Computed values

zincblende GaP, Si substituting for P (Si<sub>P</sub>), charge 0, spin 1/2, about Cs symmetry, nucleus: P with 4 Ga at 2.34 to 2.37 Å, 3.91 Å from the atom with the most spin by HSE06 hybrid DFT (remark: probably depends on the cell's size; sensitive to the k-mesh; the isotropic part lacks core polarization) => isotropic ³¹P hyperfine coupling a 5.52 MHz, axial ³¹P hyperfine coupling b (A∥ = a + 2b) 12.4 MHz
zircon-type HfSiO<sub>4</sub>, Al–P complex (Al<sub>Si</sub>–P<sub>Si</sub>), charge -1, spin 1/2, about C1 symmetry, nucleus: P with 4 O at 1.60 to 1.69 Å, part of the defect and with the most spin by r²SCAN on HSE06 geometries (remark: this charge is never the stable one; the isotropic part lacks core polarization) => isotropic ³¹P hyperfine coupling a 2918 MHz, axial ³¹P hyperfine coupling b (A∥ = a + 2b) 128 MHz
wurtzite GaN (space group P63mc), Fe on Ga's site next to P on N's site, charge 0, spin 5/2, about C3v symmetry, nucleus: P with 3 Ga at 2.22 Å and 1 Fe at 2.25 Å, part of the defect, 2.25 Å from the atom with the most spin by DD-PBE0 on HSE06 geometries (remark: the isotropic part lacks core polarization) => isotropic ³¹P hyperfine coupling a 63.5 MHz, axial ³¹P hyperfine coupling b (A∥ = a + 2b) 11.3 MHz
alpha-quartz SiO<sub>2</sub>, P–Sn complex (P<sub>Si</sub>–Sn<sub>Si</sub>), charge 0, spin 1/2, about C1 symmetry, nucleus: P with 4 O at 1.49 to 1.55 Å, part of the defect, 3.19 Å from the atom with the most spin by DD-PBE0 on HSE06 geometries (remark: the isotropic part lacks core polarization) => isotropic ³¹P hyperfine coupling a -6.57 MHz, axial ³¹P hyperfine coupling b (A∥ = a + 2b) 2.91 MHz
cubic InP (space group No. 216), C–Cd complex (C<sub>P</sub>–Cd<sub>In</sub>), charge -1, spin 1/2, about C3v symmetry, nucleus: P with 4 In at 2.55 to 2.61 Å, 3.93 Å from the atom with the most spin, mean of 3 alike by PBEsol on HSE06 geometries (remark: the isotropic part lacks core polarization; in a test radical the isotropic part was over 25% off the all-electron value) => isotropic ³¹P hyperfine coupling a 37.4 MHz, axial ³¹P hyperfine coupling b (A∥ = a + 2b) 17.6 MHz
3C-SiC (space group No. 216), P–vacancy complex (P<sub>Si</sub>–V<sub>Si</sub>), 3C polytype, charge 0, spin 3/2, about Cs symmetry, nucleus: P with 4 C at 1.75 to 1.84 Å, part of the defect, 4.91 Å from the atom with the most spin by HSE06 hybrid DFT (remark: the isotropic part lacks core polarization) => isotropic ³¹P hyperfine coupling a -14.9 MHz, axial ³¹P hyperfine coupling b (A∥ = a + 2b) -0.45 MHz
zincblende SiGe, P–P complex (P<sub>Ge</sub>–P<sub>Si</sub>), an ordered alloy, charge +1, spin 1/2, about C3v symmetry, nucleus: P with 3 Ge at 2.38 Å and 1 P at 2.68 Å, part of the defect and with the most spin by HSE06 hybrid DFT (remark: the isotropic part lacks core polarization) => isotropic ³¹P hyperfine coupling a 1135 MHz, axial ³¹P hyperfine coupling b (A∥ = a + 2b) 94.0 MHz
ZrSiO4 (space group I41/amd), N on O's site next to P on Si's site, charge -1, spin 1/2, about C1 symmetry, nucleus: P with 3 O at 1.55 to 1.57 Å and 1 N at 1.56 Å, part of the defect, 3.68 Å from the atom with the most spin by DD-PBE0 on HSE06 geometries (remark: this charge is never the stable one; the isotropic part lacks core polarization) => isotropic ³¹P hyperfine coupling a 0.90 MHz, axial ³¹P hyperfine coupling b (A∥ = a + 2b) 1.71 MHz